DFT results

clean Rh(111), W atom (bonded to 5 Cl, and to 3 Rh of the surface) of intact adsorbed WCl5, θ = 1.01 nm⁻²; RPBE ΔSCF on r2SCAN+rVV10 geometries (remark: not checked against measurements; includes a rearrangement of the slab; may be in another magnetic state; at best metastable, as a reacted form is lower; less sure for a transition metal in a compound); W 4f7/2 BE shift from W with 6 bonded F neighbors in WF6 vapor (WF of the adsorbate-free surface added): -7.99 eV
α-cristobalite SiO2(101) slab with single (Q3) silanols at a coverage of 4.9 nm⁻², W atom (in CH3Cl3W; bonded to C and 3 Cl, and to O of the surface) of the adsorbed product of the step O-WCl4* + AlMe3 → O-WMeCl3* + AlMe2Cl (earlier: WCl5 binds at O-H and loses Cl as HCl), θ = 0.61 nm⁻²; PBEsol ΔSCF on r2SCAN+rVV10 geometries (remark: not checked against measurements; the product may have lower forms; about the mean of a spin-split line; less sure for a transition metal in a compound); XPS chemical shift of W 4f7/2 vs. W bonded to 6 F in WF6(g): -5.11 eV